Task: estimate the r²SCAN result for NiAs-type cobalt monoantimonide in P6₃/mmc.
Answer: modulus of elasticity in shear 76 GPa and Young's modulus (Y) 185 GPa

Q: What does r²SCAN give for V₄Cr₂AlN₇ in R3̄m (non-spin-polarized)?
A: The modulus of elasticity in shear is 238 GPa and the Young's modulus (Y) is 581 GPa.

Task: estimate the r²SCAN result for NiCo₃ in Pm3̄m.
Answer: modulus of elasticity in shear 86 GPa and Young's modulus (Y) 228 GPa

Q: What does r²SCAN give for La10ThCoNiSb11 in P1?
A: The modulus of elasticity in shear is 35 GPa and the Young's modulus (Y) is 88 GPa.

Task: estimate the r²SCAN result for tungsten digermanide in I4/mmm.
Answer: modulus of elasticity in shear 154 GPa and Young's modulus (Y) 365 GPa

Task: estimate the r²SCAN result for Ba2MgIrO6 in P63mc.
Answer: modulus of elasticity in shear 58 GPa and Young's modulus (Y) 145 GPa

Q: What does r²SCAN give for Sc2TiO5 in C2/m?
A: The modulus of elasticity in shear is 73 GPa and the Young's modulus (Y) is 191 GPa.

Q: What does r²SCAN give for CuPd₅V₃ in Imm2?
A: The modulus of elasticity in shear is 76 GPa and the Young's modulus (Y) is 198 GPa.

Q: What does r²SCAN give for Sn₂La₂Te in Amm2?
A: The modulus of elasticity in shear is 28 GPa and the Young's modulus (Y) is 71 GPa.

Q: What does r²SCAN give for NiY₂BC₂ in P4/nmm?
A: The modulus of elasticity in shear is 79 GPa and the Young's modulus (Y) is 200 GPa.

Task: estimate the r²SCAN result for RhCo₃ in P6₃/mmc.
Answer: modulus of elasticity in shear 83 GPa and Young's modulus (Y) 222 GPa

Q: What does r²SCAN give for RhCo₂ in P6₃/mmc?
A: The modulus of elasticity in shear is 87 GPa and the Young's modulus (Y) is 233 GPa.